Computed values

When polar o-HfO$_{2}$ co-doped on the cation sublattice with La (6.25%) and Mo (3.12%) (fully relaxed (zero stress), one Hf$_{29}$La$_{2}$MoO$_{64}$ SQS realization, single ferroelectric domain, Voigt axes 1 ∥ long lattice vector and 3 ∥ P counted from fluorite) is calculated with LDA (remark: not checked against measurements), the C$_{11}$ is 378 GPa, the C$_{22}$ is 394 GPa, the C$_{33}$ is 373 GPa, the C$_{23}$ is 138 GPa, the C$_{13}$ is 124 GPa and the C$_{12}$ is 158 GPa.
When wurtzite AlN with La on 8.33% of the cation sites ((0001) film at -2% biaxial strain, one quasi-random Al44La4N48 cell, single domain) is calculated with r²SCAN (remark: not checked against measurements), the C$_{11}$ is 364 GPa, the C$_{12}$ is 160 GPa, the C$_{13}$ is 112 GPa, the C$_{33}$ is 377 GPa and the C$_{44}$ is 91 GPa.
When wurtzite AlN doped with 16.7% In on the cation sites (film orientation (0001), 0% biaxial strain, single quasi-random Al$_{40}$In$_{8}$N$_{48}$ supercell, mono-domain) is calculated with r²SCAN (remark: not checked against measurements), the C$_{11}$ is 363 GPa, the C$_{12}$ is 132 GPa, the C$_{13}$ is 104 GPa, the C$_{33}$ is 359 GPa and the C$_{44}$ is 105 GPa.
When Al-doped polar orthorhombic HfO$_{2}$ (Pca2₁) with Al on 6.25% of cation sites and charge-compensating vacancies on 1.56% of O sites (one Hf$_{30}$Al$_{2}$O$_{63}$ quasi-random supercell as a single-domain (111) film, equibiaxial strain of -1%, Voigt axes set with 1 on the long axis and 3 on the polarization vector counted from the fluorite structure) is calculated with LDA (remark: not checked against measurements), the C$_{11}$ is 398 GPa, the C$_{22}$ is 419 GPa, the C$_{33}$ is 419 GPa, the C$_{23}$ is 148 GPa, the C$_{13}$ is 136 GPa and the C$_{12}$ is 164 GPa.
We ran r²SCAN on wurtzite GaN doped with 33.3% Er on the cation sites (unstressed single-domain crystal, disorder represented by a single Ga$_{32}$Er$_{16}$N$_{48}$ quasirandom cell) (remark: not checked against measurements) and found that its C$_{11}$ is 243 GPa, its C$_{12}$ is 126 GPa, its C$_{13}$ is 116 GPa, its C$_{33}$ is 220 GPa and its C$_{44}$ is 66 GPa.
When wurtzite GaN:Ca (6.25% of cation sites) with compensating N vacancies (2.08% of N sites) (unstressed single-domain crystal, disorder represented by a single Ga$_{45}$Ca$_{3}$N$_{47}$ quasirandom cell) is calculated with PBEsol (remark: not checked against measurements), the C$_{11}$ is 291 GPa, the C$_{12}$ is 113 GPa, the C$_{13}$ is 90 GPa, the C$_{33}$ is 314 GPa and the C$_{44}$ is 78 GPa.
When wurtzite Al$_{0.75}$Sc$_{0.25}$N doped with 16.7% Y on the cation sites (film orientation (0001), +3% biaxial strain, single quasi-random Al$_{28}$Sc$_{12}$Y$_{8}$N$_{48}$ supercell, mono-domain) is calculated with r²SCAN+rVV10 (remark: not checked against measurements), the C$_{11}$ is 243 GPa, the C$_{12}$ is 128 GPa, the C$_{13}$ is 122 GPa, the C$_{33}$ is 153 GPa and the C$_{44}$ is 111 GPa.
We ran r²SCAN+rVV10 on Pca21-phase HfO$_{2}$ with Ta on 12.5% and vacancies on 3.12% of the cation sites, the vacancies compensating the dopant charge (fully relaxed (zero stress), one Hf$_{27}$Ta$_{4}$O$_{64}$ SQS realization, single ferroelectric domain, Voigt axes 1 ∥ long lattice vector and 3 ∥ P counted from fluorite) (remark: not checked against measurements) and found that its C$_{11}$ is 381 GPa, its C$_{22}$ is 382 GPa, its C$_{33}$ is 376 GPa, its C$_{23}$ is 120 GPa, its C$_{13}$ is 107 GPa and its C$_{12}$ is 140 GPa.
When Dy-doped polar orthorhombic Hf$_{0.5}$Zr$_{0.5}$O$_{2}$ (Pca2₁) with Dy on 18.8% of cation sites and charge-compensating vacancies on 4.69% of O sites (fully relaxed (zero stress), one Hf$_{13}$Zr$_{13}$Dy$_{6}$O$_{61}$ SQS realization, single ferroelectric domain, Voigt axes 1 ∥ long lattice vector and 3 ∥ P counted from fluorite) is calculated with LDA (remark: not checked against measurements; the polar phase is strongly distorted; a more distorted form of the stress-free polar phase is lower), the C$_{11}$ is 309 GPa, the C$_{22}$ is 398 GPa, the C$_{33}$ is 379 GPa, the C$_{23}$ is 141 GPa, the C$_{13}$ is 112 GPa and the C$_{12}$ is 134 GPa.
When polar orthorhombic (Pca21) ZrO2 with uncompensated vacancies on 1.56% of the O sites (stress-free, Zr32O63 cell, single domain, axis 1 the long one and 3 along the polarization as counted from fluorite) is calculated with LDA (remark: not checked against measurements), the C$_{11}$ is 399 GPa, the C$_{22}$ is 384 GPa, the C$_{33}$ is 351 GPa, the C$_{23}$ is 128 GPa, the C$_{13}$ is 127 GPa and the C$_{12}$ is 167 GPa.
We ran r²SCAN+rVV10 on wurtzite AlN doped with 33.3% In on the cation sites (film orientation (0001), +2% biaxial strain, single quasi-random Al$_{32}$In$_{16}$N$_{48}$ supercell, mono-domain) (remark: not checked against measurements) and found that its C$_{11}$ is 299 GPa, its C$_{12}$ is 106 GPa, its C$_{13}$ is 100 GPa, its C$_{33}$ is 287 GPa and its C$_{44}$ is 94 GPa.
When Cr-doped polar orthorhombic Hf$_{0.5}$Zr$_{0.5}$O$_{2}$ (Pca2₁) with Cr on 12.5% of cation sites and charge-compensating vacancies on 3.12% of O sites (fully relaxed (zero stress), one Hf$_{14}$Zr$_{14}$Cr$_{4}$O$_{62}$ SQS realization, single ferroelectric domain, Voigt axes 1 ∥ long lattice vector and 3 ∥ P counted from fluorite) is calculated with r²SCAN (remark: not checked against measurements), the C$_{11}$ is 292 GPa, the C$_{22}$ is 367 GPa, the C$_{33}$ is 342 GPa, the C$_{23}$ is 117 GPa, the C$_{13}$ is 79 GPa and the C$_{12}$ is 120 GPa.
When wurtzite AlN doped with 41.7% In on the cation sites (unstressed single-domain crystal, disorder represented by a single Al$_{28}$In$_{20}$N$_{48}$ quasirandom cell) is calculated with r²SCAN+rVV10 (remark: not checked against measurements), the C$_{11}$ is 310 GPa, the C$_{12}$ is 127 GPa, the C$_{13}$ is 104 GPa, the C$_{33}$ is 320 GPa and the C$_{44}$ is 82 GPa.
We ran r²SCAN+rVV10 on Sr-doped polar orthorhombic Hf$_{0.75}$Zr$_{0.25}$O$_{2}$ (Pca2₁) with Sr on 3.12% of cation sites and charge-compensating vacancies on 1.56% of O sites (fully relaxed (zero stress), one Hf$_{23}$Zr$_{8}$SrO$_{63}$ SQS realization, single ferroelectric domain, Voigt axes 1 ∥ long lattice vector and 3 ∥ P counted from fluorite) (remark: not checked against measurements) and found that its C$_{11}$ is 383 GPa, its C$_{22}$ is 383 GPa, its C$_{33}$ is 378 GPa, its C$_{23}$ is 124 GPa, its C$_{13}$ is 115 GPa and its C$_{12}$ is 148 GPa.
When wurtzite GaN doped with 4.17% Y on the cation sites (unstressed single-domain crystal, disorder represented by a single Ga$_{46}$Y$_{2}$N$_{48}$ quasirandom cell) is calculated with r²SCAN+rVV10 (remark: not checked against measurements), the C$_{11}$ is 342 GPa, the C$_{12}$ is 135 GPa, the C$_{13}$ is 105 GPa, the C$_{33}$ is 368 GPa and the C$_{44}$ is 90 GPa.
When polar orthorhombic (Pca21) HfO2 ((001) film at -2% biaxial strain, single domain, axis 1 the long one and 3 along the polarization as counted from fluorite) is calculated with r²SCAN+rVV10 (remark: not checked against measurements), the C$_{11}$ is 487 GPa, the C$_{22}$ is 430 GPa, the C$_{33}$ is 442 GPa, the C$_{23}$ is 157 GPa, the C$_{13}$ is 149 GPa and the C$_{12}$ is 211 GPa.